At the HSE level, the LiNbWO$_6$(100) surface [P$\bar{4}$2$_1$m] (3 O termination above LiNbW, from the bulk band edges) shows an E$_{vac}$ − E$_{CBM}$ of 4.61 eV. According to HSE, the GdBi$_2$O$_4$Cl(102) surface [P4/mmm] (O termination above O and Bi, from the bulk band edges) has an E$_{vac}$ − E$_{CBM}$ of 4.09 eV. According to HSE, the Sr$_3$Ta$_2$O$_8$(001) surface [C2/c] (half a layer of Sr termination above O, from the bulk band edges) has an E$_{vac}$ − E$_{CBM}$ of 0.57 eV. At the r²SCAN+U level, the hexagonal elpasolite Cs$_2$NaCrF$_6$(01$\bar{1}$2) surface (Cs termination above F, from the bulk band edges) shows an E$_{vac}$ − E$_{CBM}$ of 0.82 eV. At the HSE level, the (0001) surface of TlScMo2O8 [P-3m1] (ending in half a plane of Tl over O, from the bulk band edges) shows an E$_{vac}$ − E$_{CBM}$ of 3.18 eV. At the r²SCAN level, the Gd$_2$Ti$_2$O$_7$(110) surface [C2/m] (O termination above O and Gd, from the bulk band edges) shows an E$_{vac}$ − E$_{CBM}$ of 2.70 eV. At the HSE level, the Fe$_3$F$_8$·2H$_2$O(111) surface [P$\bar{1}$] (2 H termination above O, half a layer of F and F, from the bulk band edges) shows an E$_{vac}$ − E$_{CBM}$ of 4.50 eV. According to HSE, the marcasite LiO$_2$(001) surface (half a layer of LiO$_2$ termination above LiO$_2$, from the bulk band edges) has an E$_{vac}$ − E$_{CBM}$ of 3.70 eV. At the r²SCAN+rVV10 level, the Sn$_2$Te$_5$(20$\bar{1}$) surface [C2/m] (Te termination above Te and Sn, from the bulk band edges) shows an E$_{vac}$ − E$_{CBM}$ of 4.49 eV. According to HSE, the AgTaO$_3$(100) surface [P4/mbm] (O termination above AgTaO, from the bulk band edges) has an E$_{vac}$ − E$_{CBM}$ of 4.00 eV. According to r²SCAN, the Ba$_2$Ti$_3$O$_8$(110) surface [C2/m] (O termination above O and BaTi, from the bulk band edges) has an E$_{vac}$ − E$_{CBM}$ of 1.97 eV. According to HSE, the ordered Mg$_{0.25}$Cd$_{0.5}$Zn$_{0.25}$Se(001) surface [I$\bar{4}$] (Mg (out of MgCd) termination above 2 Se, from the bulk band edges) has an E$_{vac}$ − E$_{CBM}$ of 5.35 eV. At the r²SCAN level, the (110) surface of ZnGeAsP [Cc] (ending in half a plane of As over Zn, As and Ge, from the bulk band edges) shows an E$_{vac}$ − E$_{CBM}$ of 3.40 eV. According to r²SCAN, the (101) surface of CuSnIrS4 [Imma] (ending in Cu over 2 S, from the bulk band edges) has an E$_{vac}$ − E$_{CBM}$ of 5.12 eV. At the r²SCAN level, the (001) surface of MgCuP [Pnma] (ending in Mg over P, from the bulk band edges) shows an E$_{vac}$ − E$_{CBM}$ of 3.08 eV. At the r²SCAN+rVV10 level, the AsS$_2$(21$\bar{2}$) surface [P2$_1$] (S (out of AsS$_2$) termination above S, half a layer of As$_4$S$_6$, S and As$_2$S$_2$, from the bulk band edges) shows an E$_{vac}$ − E$_{CBM}$ of 4.30 eV.